DFT results

Within DFT (r2SCAN), monoclinic La3Ca3As2PS3 (#8) is found to have a formation enthalpy of -2.1 eV/atom.